{"compound": "hafnium titanium vanadium nitride HfTi₂V₂N₅", "space_group": "#139", "system": "(001) facet, 10.6 Å thick film", "method": "HSE06", "work function [eV]": 3.11}